Simulation summary

crystal & case & functional & remark & initial-state average ICOHP of the back bonds to C left unbroken, for surface C that gains 1 added Cl neighbours [eV] & ⟨ICOHP⟩ of intact C–C backbonds, after modification, surface C with 1 added Cl [eV] \\
\hline
diamond(111), with one H on each top C atom, after replacing 1.1 H per nm² by Cl & 0.88 nm² cell & r2SCAN+rVV10 & from a provisional projection & -10.78 & -10.95 \\